Calculations on TaWB (space group Cmcm) with optB86b-vdW yield a calculated band-gap energy of 0.00 eV. Calculations on TaRuC (space group P-62m) with WC yield a calculated band-gap energy of 0.00 eV. Calculations on La4SnS3 (space group I4/mmm) with OFR2 (remark: doubtful: the cell isn't fully relaxed) yield a calculated band-gap energy of 0.00 eV. With GW (G0W0@r²SCAN), we obtain for vacancy-ordered double perovskite cesium hexachloroplumbate(IV) a calculated band-gap energy of 3.79 eV. With r²SCAN0, we obtain for In2AlAs2Sb (space group I-4m2) (3 GPa) a calculated band-gap energy of 1.89 eV. With r2SCAN meta-GGA, we obtain for Cd2OSe (space group Pnma) a calculated band-gap energy of 0.00 eV. Calculations on TiSiC2 (space group P-4m2) with GGA-PBEsol yield a calculated band-gap energy of 0.36 eV. Calculations on ThOHI (space group R-3m) with r²SCAN+rVV10 yield a calculated band-gap energy of 3.02 eV.